{"compound": "a free-standing (111) film of 2 cation layers cut from polar orthorhombic (Pca21) ZrO2", "system": "polar axis c, with 4 × (O replaced by 2 F) on each face per 46 Å² cell, faces named by its polarization as cut", "method": "r2SCAN+rVV10", "remark": "not checked against measurements; the film left that phase as it relaxed, and what it became depends on the search; the phase may yet survive in DFT", "difference in vacuum energy level, positively poled face minus negatively poled face [eV]": -0.12}